{"compound": "hexagonal Ge2 Hf3 Rh3 Si1", "space_group": "P-6", "method": "SCAN", "remark": "doubtful: it includes the strain energy of another functional's geometry", "HfRhGe–HfRhSi mixing energy (P-62m endmembers as reference) [meV per atom]": -1.649}